First-principles data

The recoil ejection of SiH2 from the surface of dimerized Si(100) (2×1) precovered with one H per dimer atom and loaded with an additional 1.7 HCl per nm² (T = 0 K, supercell area 1.18 nm², outward normal recoil of the whole SiH$_{2}$ species, with its Si atom 1.82 Å deeper than the topmost atom and 2 Si–Si bonds to the surface) was studied in HSE06 on r2SCAN geometries (remark: the same calculation in r2SCAN missed its lab check on differences between elements' cohesive energies), where its unrelaxed binding energy of SiH$_{2}$ (cost of removal as a neutral unit, all atoms fixed) equals 5.08 eV.